Calculated properties

HSE12s predicts that hexagonal HfN₂SiTi₄ in P6̄m2 has a density of states within about 0.2 eV of the Fermi energy of 0.503 states/eV per atom. DFT (LDA) predicts that hexagonal HfTe₂ in P6₃/mmc has a density of states within about 0.2 eV of the Fermi energy of 0.342 states/eV per atom.